First-principles data

trigonal MgSrNI in P-3m1, No. 164
functional: DFT-PBEsol
min. optical phonon freq. at Γ (imag. as negative): 45.90 cm⁻¹